compound & symmetry & method & result \\
\hline
Hf$_2$AlN MAX phase & - & r2SCAN & mean on-site interatomic force constant (IFC) for Hf 250 N/m; mean on-site interatomic force constant (IFC) for Al 99 N/m; mean on-site interatomic force constant (IFC) for N 218 N/m \\
Fr2VCl6 & I4/mmm & r2SCAN+U+rVV10 & mean on-site interatomic force constant (IFC) for Fr 33 N/m; mean on-site interatomic force constant (IFC) for V 214 N/m; mean on-site interatomic force constant (IFC) for Cl 72 N/m \\
Pb$_2$Se$_5$ & No. 1 & r2SCAN+rVV10 & mean on-site interatomic force constant (IFC) for Pb 43 N/m; mean on-site interatomic force constant (IFC) for Se 86 N/m \\
BaGd2PtO5 & P4/mbm & r2SCAN & mean on-site interatomic force constant (IFC) for Ba 84 N/m; mean on-site interatomic force constant (IFC) for Gd 207 N/m; mean on-site interatomic force constant (IFC) for Pt 438 N/m; mean on-site interatomic force constant (IFC) for O 168 N/m \\
cation-ordered rocksalt Li$_3$NbO$_4$ & - & r2SCAN & mean on-site interatomic force constant (IFC) for Li 55 N/m; mean on-site interatomic force constant (IFC) for Nb 582 N/m; mean on-site interatomic force constant (IFC) for O 212 N/m \\
ScNbNi$_2$Sn$_2$ & No. 160 & r2SCAN & mean on-site interatomic force constant (IFC) for Sc 139 N/m; mean on-site interatomic force constant (IFC) for Nb 194 N/m; mean on-site interatomic force constant (IFC) for Ni 157 N/m; mean on-site interatomic force constant (IFC) for Sn 174 N/m \\
SrRhRuO$_6$ & No. 149 & r2SCAN & mean on-site interatomic force constant (IFC) for Sr 76 N/m; mean on-site interatomic force constant (IFC) for Rh 553 N/m; mean on-site interatomic force constant (IFC) for Ru 534 N/m; mean on-site interatomic force constant (IFC) for O 198 N/m \\
NaCr$_3$O$_8$ & No. 12 & r2SCAN+U & mean on-site interatomic force constant (IFC) for Na 40 N/m; mean on-site interatomic force constant (IFC) for Cr 757 N/m; mean on-site interatomic force constant (IFC) for O 276 N/m \\
InAlVF$_6$ & No. 149 & r2SCAN+U & mean on-site interatomic force constant (IFC) for In 23 N/m; mean on-site interatomic force constant (IFC) for Al 379 N/m; mean on-site interatomic force constant (IFC) for V 252 N/m; mean on-site interatomic force constant (IFC) for F 133 N/m \\
Ba2Mn(OH)6 & P21/c & r2SCAN+U & mean on-site interatomic force constant (IFC) for Ba 107 N/m; mean on-site interatomic force constant (IFC) for Mn 140 N/m; mean on-site interatomic force constant (IFC) for O 322 N/m; mean on-site interatomic force constant (IFC) for H 272 N/m \\
SrGeF$_6$ & No. 148 & r2SCAN & mean on-site interatomic force constant (IFC) for Sr 118 N/m; mean on-site interatomic force constant (IFC) for Ge 617 N/m; mean on-site interatomic force constant (IFC) for F 152 N/m \\
ordered Ga$_{1.75}$Al$_{0.25}$O$_3$ & No. 2 & r2SCAN & mean on-site interatomic force constant (IFC) for Ga 337 N/m; mean on-site interatomic force constant (IFC) for Al 289 N/m; mean on-site interatomic force constant (IFC) for O 268 N/m \\
α-Cu(NO$_3$)$_2$ & - & r2SCAN & mean on-site interatomic force constant (IFC) for Cu 197 N/m; mean on-site interatomic force constant (IFC) for N 923 N/m; mean on-site interatomic force constant (IFC) for O 394 N/m \\
CuB4O7 & Cmcm & r2SCAN & mean on-site interatomic force constant (IFC) for Cu 222 N/m; mean on-site interatomic force constant (IFC) for B 499 N/m; mean on-site interatomic force constant (IFC) for O 432 N/m \\
RhF4 & P21/c & r2SCAN+rVV10 & mean on-site interatomic force constant (IFC) for Rh 663 N/m; mean on-site interatomic force constant (IFC) for F 169 N/m \\
Ca4GeS5 & I4 & r2SCAN & mean on-site interatomic force constant (IFC) for Ca 88 N/m; mean on-site interatomic force constant (IFC) for Ge 67 N/m; mean on-site interatomic force constant (IFC) for S 88 N/m \\
Sc$_4$SiSe$_3$ & No. 139 & r2SCAN & mean on-site interatomic force constant (IFC) for Sc 99 N/m; mean on-site interatomic force constant (IFC) for Si 157 N/m; mean on-site interatomic force constant (IFC) for Se 124 N/m \\
SrCrF$_4$ & No. 140 & r2SCAN+U & mean on-site interatomic force constant (IFC) for Sr 139 N/m; mean on-site interatomic force constant (IFC) for Cr 250 N/m; mean on-site interatomic force constant (IFC) for F 100 N/m \\
K2TiS3 & C2/c & r2SCAN+rVV10 & mean on-site interatomic force constant (IFC) for K 31 N/m; mean on-site interatomic force constant (IFC) for Ti 247 N/m; mean on-site interatomic force constant (IFC) for S 114 N/m \\
Ti$_3$SnO$_8$ & No. 3 & r2SCAN & mean on-site interatomic force constant (IFC) for Ti 327 N/m; mean on-site interatomic force constant (IFC) for Sn 402 N/m; mean on-site interatomic force constant (IFC) for O 219 N/m \\
Bi$_2$CuO$_4$ & No. 108 & r2SCAN & mean on-site interatomic force constant (IFC) for Bi 233 N/m; mean on-site interatomic force constant (IFC) for Cu 246 N/m; mean on-site interatomic force constant (IFC) for O 176 N/m \\
BaRhIn$_2$ & No. 63 & r2SCAN & mean on-site interatomic force constant (IFC) for Ba 58 N/m; mean on-site interatomic force constant (IFC) for Rh 77 N/m; mean on-site interatomic force constant (IFC) for In 82 N/m \\
Ba$_8$Te$_4$Se$_3$S & No. 166 & r2SCAN+rVV10 & mean on-site interatomic force constant (IFC) for Ba 63 N/m; mean on-site interatomic force constant (IFC) for Te 61 N/m; mean on-site interatomic force constant (IFC) for Se 55 N/m; mean on-site interatomic force constant (IFC) for S 46 N/m \\
Al2Te2Se & Imm2 & r2SCAN+rVV10 & mean on-site interatomic force constant (IFC) for Al 148 N/m; mean on-site interatomic force constant (IFC) for Te 118 N/m; mean on-site interatomic force constant (IFC) for Se 123 N/m \\
K3HoSi2O7 & P63/mcm & r2SCAN & mean on-site interatomic force constant (IFC) for K 44 N/m; mean on-site interatomic force constant (IFC) for Ho 272 N/m; mean on-site interatomic force constant (IFC) for Si 745 N/m; mean on-site interatomic force constant (IFC) for O 282 N/m \\
zinc-blende MnSe & F-43m & r2SCAN & mean on-site interatomic force constant (IFC) for Mn 100 N/m; mean on-site interatomic force constant (IFC) for Se 116 N/m \\
Y2MnCrO6 & P21/c & r2SCAN+U & mean on-site interatomic force constant (IFC) for Y 217 N/m; mean on-site interatomic force constant (IFC) for Mn 346 N/m; mean on-site interatomic force constant (IFC) for Cr 353 N/m; mean on-site interatomic force constant (IFC) for O 190 N/m \\
RbEuO$_2$ & No. 166 & r2SCAN & mean on-site interatomic force constant (IFC) for Rb 46 N/m; mean on-site interatomic force constant (IFC) for Eu 195 N/m; mean on-site interatomic force constant (IFC) for O 93 N/m \\
K2PtCl6-type Rb$_2$TeCl$_6$ & - & r2SCAN+rVV10 & mean on-site interatomic force constant (IFC) for Rb 17 N/m; mean on-site interatomic force constant (IFC) for Te 227 N/m; mean on-site interatomic force constant (IFC) for Cl 54 N/m \\
C$_2$H$_{13}$B$_{11}$KNO & No. 12 & r2SCAN+rVV10 & mean on-site interatomic force constant (IFC) for K 27 N/m; mean on-site interatomic force constant (IFC) for B 453 N/m; mean on-site interatomic force constant (IFC) for C 736 N/m; mean on-site interatomic force constant (IFC) for O 443 N/m; mean on-site interatomic force constant (IFC) for N 795 N/m; mean on-site interatomic force constant (IFC) for H 168 N/m \\
Tm(OH)$_2$Cl & No. 11 & r2SCAN+rVV10 & mean on-site interatomic force constant (IFC) for Tm 235 N/m; mean on-site interatomic force constant (IFC) for O 394 N/m; mean on-site interatomic force constant (IFC) for H 274 N/m; mean on-site interatomic force constant (IFC) for Cl 70 N/m \\
Sr$_2$ZnBiAs & No. 11 & r2SCAN+rVV10 & mean on-site interatomic force constant (IFC) for Sr 61 N/m; mean on-site interatomic force constant (IFC) for Zn 88 N/m; mean on-site interatomic force constant (IFC) for Bi 73 N/m; mean on-site interatomic force constant (IFC) for As 116 N/m \\